CuPd₂Br₆ (C2/c, monoclinic) / r2SCAN+U+rVV10 / mean Bader basin volume (Cu): 14.2 Å³ / mean Bader basin volume (Pd): 18.6 Å³ / mean Bader basin volume (Br): 30.5 Å³
MgCuAl (Cmcm) / r²SCAN / mean Bader basin volume (Mg): 6.7 Å³ / mean Bader basin volume (Cu): 27.4 Å³ / mean Bader basin volume (Al): 14.7 Å³
Sc₁₁Ru₄ (Fm3̄m, cubic) / r²SCAN / mean Bader basin volume (Sc): 13.0 Å³ / mean Bader basin volume (Ru): 38.3 Å³
ScZr₂Rh (Immm, orthorhombic) / r²SCAN / mean Bader basin volume (Sc): 12.4 Å³ / mean Bader basin volume (Zr): 20.2 Å³ / mean Bader basin volume (Rh): 28.6 Å³
Y2ScIn (Imm2) / r²SCAN / mean Bader basin volume (Y): 22.1 Å³ / mean Bader basin volume (Sc): 21.7 Å³ / mean Bader basin volume (In): 40.8 Å³
CaMg5In2 (Immm) / r²SCAN / mean Bader basin volume (Ca): 16.7 Å³ / mean Bader basin volume (Mg): 13.5 Å³ / mean Bader basin volume (In): 52.3 Å³
Ca₃Te₂ (R3̄m, rhombohedral) / r2SCAN+rVV10 / mean Bader basin volume (Ca): 26.3 Å³ / mean Bader basin volume (Te): 50.2 Å³
FeRh₃Zn₂ (P4/mmm, tetragonal) / r²SCAN / mean Bader basin volume (Fe): 10.0 Å³ / mean Bader basin volume (Rh): 16.3 Å³ / mean Bader basin volume (Zn): 10.6 Å³
V₆WMo (Amm2, orthorhombic) / r²SCAN / mean Bader basin volume (V): 12.0 Å³ / mean Bader basin volume (W): 20.8 Å³ / mean Bader basin volume (Mo): 18.8 Å³
Y5RuRh2 (Pbam) / r²SCAN / mean Bader basin volume (Y): 17.4 Å³ / mean Bader basin volume (Ru): 35.4 Å³ / mean Bader basin volume (Rh): 34.2 Å³
Mg₂Ni₅GaB₂ (P4/mbm, tetragonal) / r²SCAN / mean Bader basin volume (Mg): 5.1 Å³ / mean Bader basin volume (Ni): 13.6 Å³ / mean Bader basin volume (Ga): 13.7 Å³ / mean Bader basin volume (B): 8.7 Å³
NiRu₂Ga₃ (P4/mmm, tetragonal) / r²SCAN / mean Bader basin volume (Ni): 12.3 Å³ / mean Bader basin volume (Ru): 16.1 Å³ / mean Bader basin volume (Ga): 11.2 Å³
In₃Zr₃TiS₈ (R3̄m, rhombohedral) / r²SCAN / mean Bader basin volume (In): 27.4 Å³ / mean Bader basin volume (Zr): 12.9 Å³ / mean Bader basin volume (Ti): 9.8 Å³ / mean Bader basin volume (S): 26.6 Å³
Li₄(O₂)₃ (Cc, monoclinic) / r²SCAN / mean Bader basin volume (Li): 3.0 Å³ / mean Bader basin volume (O): 13.4 Å³
Mg₅NiZn₄ (P4/mmm, tetragonal) / r²SCAN / mean Bader basin volume (Mg): 6.1 Å³ / mean Bader basin volume (Ni): 24.7 Å³ / mean Bader basin volume (Zn): 27.5 Å³
Ba2Pd4PtBi3 (P-4m2) / r2SCAN+rVV10 / mean Bader basin volume (Ba): 26.1 Å³ / mean Bader basin volume (Pd): 22.1 Å³ / mean Bader basin volume (Pt): 25.0 Å³ / mean Bader basin volume (Bi): 26.7 Å³
LaAsO4 (I41/amd) / r²SCAN / mean Bader basin volume (La): 17.8 Å³ / mean Bader basin volume (As): 7.8 Å³ / mean Bader basin volume (O): 16.1 Å³
Ag₆Zn₆Ga (P6/mmm, hexagonal) / r²SCAN / mean Bader basin volume (Ag): 18.5 Å³ / mean Bader basin volume (Zn): 13.5 Å³ / mean Bader basin volume (Ga): 18.9 Å³
TbFe₂Ge₂ (I4/mmm, tetragonal) / r²SCAN / mean Bader basin volume (Tb): 16.7 Å³ / mean Bader basin volume (Fe): 13.6 Å³ / mean Bader basin volume (Ge): 19.8 Å³
Ba6Bi2SbAs (P21/c) / r2SCAN+rVV10 / mean Bader basin volume (Ba): 35.1 Å³ / mean Bader basin volume (Bi): 72.2 Å³ / mean Bader basin volume (Sb): 61.6 Å³ / mean Bader basin volume (As): 49.7 Å³
BiNiTe (Pmn2₁, orthorhombic) / r²SCAN / mean Bader basin volume (Bi): 27.2 Å³ / mean Bader basin volume (Ni): 14.0 Å³ / mean Bader basin volume (Te): 28.9 Å³
CsZnScS₃ (Cmcm, orthorhombic) / r2SCAN+rVV10 / mean Bader basin volume (Cs): 35.2 Å³ / mean Bader basin volume (Zn): 12.3 Å³ / mean Bader basin volume (Sc): 10.2 Å³ / mean Bader basin volume (S): 29.9 Å³
Cs₂NaSbCl₆ double perovskite / r2SCAN+rVV10 / mean Bader basin volume (Cs): 38.9 Å³ / mean Bader basin volume (Na): 8.6 Å³ / mean Bader basin volume (Sb): 17.8 Å³ / mean Bader basin volume (Cl): 33.3 Å³
CsPbPSe₄ (P2₁/m, monoclinic) / r2SCAN+rVV10 / mean Bader basin volume (Cs): 39.0 Å³ / mean Bader basin volume (Pb): 25.1 Å³ / mean Bader basin volume (P): 14.3 Å³ / mean Bader basin volume (Se): 34.9 Å³